Calculated properties

rhombohedral Ca3La2 [R-3m], neutral calcium self-interstitial, 35-atom cell by r2SCAN+rVV10 => electronic DOS in a window of about ±0.4 eV centered on the Fermi energy 1.263 states/eV per atom
tetragonal ordered Ba0.5Sr0.125Ca0.375 [P4/mmm], sodium dopant on a strontium site, 1 in 4 by HSE06 => electronic DOS in a window of about ±0.4 eV centered on the Fermi energy 1.337 states/eV per atom
Ag4Al3 [R3], neutral H interstitial, 28-atom cell by WC => electronic DOS in a window of about ±0.4 eV centered on the Fermi energy 0.302 states/eV per atom
rhombohedral In3Ga2PSb4 [R3m], tellurium dopant on an antimony site (site 2 of 4), 1 in 16 by HSE12 => electronic DOS in a window of about ±0.4 eV centered on the Fermi energy 0.075 states/eV per atom
Rh2ZnIn2 [P4/mbm], neutral Zn-on-In antisite, 30-atom cell by LDA => electronic DOS in a window of about ±0.4 eV centered on the Fermi energy 0.402 states/eV per atom
tetragonal CaPdPtAu4 [I-4m2] by PBEsol => electronic DOS in a window of about ±0.4 eV centered on the Fermi energy 0.417 states/eV per atom, G_Hill 42.05 GPa, E_Hill 115.1 GPa, highest phonon frequency at q = 0 for the cell used in the calculation 215.7 cm⁻¹, mixing energy relative to CaPd2Au4 and CaPt2Au4 in the I4/mmm structure -1.080 meV/atom, ν (Hill average) 0.369
orthorhombic ordered MnSi1.5Ge0.5 [Amm2] by PBEsol => electronic DOS in a window of about ±0.4 eV centered on the Fermi energy 0.353 states/eV per atom, spin polarization around the Fermi energy 58.83 %, largest on-site spin moment 1.048 Bohr magnetons, spin-orbit-induced magnetic anisotropy energy (positive for an easy axis) 0.010 meV/atom, magnetocrystalline anisotropy constant K (K > 0 for an easy axis) 0.133 MJ/m³, orbital magnetic moment of the most magnetic element 0.000 Bohr magnetons
cubic Ca3Ni4Sn4 [I-43m], neutral calcium on the tin site, 33-atom cell by PBEsol => electronic DOS in a window of about ±0.4 eV centered on the Fermi energy 0.620 states/eV per atom
tetragonal CeSF [P4/nmm], neutral fluorine vacancy, 24-atom cell by PBEsol => electronic DOS in a window of about ±0.4 eV centered on the Fermi energy 2.418 states/eV per atom, spin polarization around the Fermi energy 83.31 %, total magnetic moment per cell 8.054 Bohr magnetons, largest on-site spin moment 0.861 Bohr magnetons
TaNbCAs [P-3m1], Ge substituting for As, 1 in 8 by HSE06 => electronic DOS in a window of about ±0.4 eV centered on the Fermi energy 0.261 states/eV per atom
La6Ge2AsTe3 [P-1], neutral La vacancy (next to 2 As, 1 Ge and 3 Te), 36-atom cell by PBEsol (remark: doubtful: the average over energy may be far from the value at the Fermi level itself, and can even change the other way) => electronic DOS in a window of about ±0.4 eV centered on the Fermi energy 0.394 states/eV per atom
rhombohedral La2CuSi [R3m], neutral silicon vacancy, 32-atom cell by PBEsol => electronic DOS in a window of about ±0.4 eV centered on the Fermi energy 0.772 states/eV per atom
hexagonal ZrWMo2S8 [P-6m2], neutral sulfur vacancy (site 2 of 4), 36-atom cell by HSE06 => electronic DOS in a window of about ±0.4 eV centered on the Fermi energy 0.109 states/eV per atom
trigonal Sc3ZrSn2N2 [P3m1], niobium dopant on a zirconium site, 1 in 4 by PBEsol => electronic DOS in a window of about ±0.4 eV centered on the Fermi energy 0.381 states/eV per atom
cubic CaMgAl4 [F-43m], neutral magnesium on the aluminum site, 48-atom cell by r2SCAN+D3(BJ) => electronic DOS in a window of about ±0.4 eV centered on the Fermi energy 0.468 states/eV per atom
tetragonal FePd3 [I4/mmm], neutral palladium vacancy (site 3 of 3), 32-atom cell by PBEsol => electronic DOS in a window of about ±0.4 eV centered on the Fermi energy 0.872 states/eV per atom, spin polarization around the Fermi energy -38.19 %, total magnetic moment per cell 33.15 Bohr magnetons, largest on-site spin moment 3.325 Bohr magnetons
WMoRu4Ir2 [Amm2], neutral Ir vacancy, 32-atom cell by PBEsol => electronic DOS in a window of about ±0.4 eV centered on the Fermi energy 0.781 states/eV per atom
1T''-NbTe2, gold dopant on a niobium site (site 2 of 2), 1 in 9 by PBEsol => electronic DOS in a window of about ±0.4 eV centered on the Fermi energy 0.469 states/eV per atom
cubic Co2FeAl [Fm-3m], silver dopant on an aluminum site, 1 in 8 by r2SCAN => electronic DOS in a window of about ±0.4 eV centered on the Fermi energy 0.377 states/eV per atom, spin polarization around the Fermi energy -13.81 %, total magnetic moment per cell 43.3 Bohr magnetons, largest on-site spin moment 2.951 Bohr magnetons
AgBiF5 [C2/c] by r2SCAN => electronic DOS in a window of about ±0.4 eV centered on the Fermi energy 0.246 states/eV per atom
hexagonal In2TaNbN4 [P-6m2], carbon dopant on a nitrogen site (next to 3 In and 3 Nb), 6.25% C by PBEsol => electronic DOS in a window of about ±0.4 eV centered on the Fermi energy 0.163 states/eV per atom
rhombohedral Ru2CoNi2Al3 [R3m] by r2SCAN+rVV10 => electronic DOS in a window of about ±0.4 eV centered on the Fermi energy 0.520 states/eV per atom, spin polarization around the Fermi energy -38.18 %, largest on-site spin moment 2.181 Bohr magnetons
tetragonal La6YS8 [I4/mmm], neutral yttrium on the lanthanum site, 30-atom cell by r2SCAN => electronic DOS in a window of about ±0.4 eV centered on the Fermi energy 0.452 states/eV per atom
cubic Laves phase NbCr2, copper dopant on a chromium site, 1 in 16 by HSE06 (remark: doubtful: the average over energy may be far from the value at the Fermi level itself, and can even change the other way) => electronic DOS in a window of about ±0.4 eV centered on the Fermi energy 0.579 states/eV per atom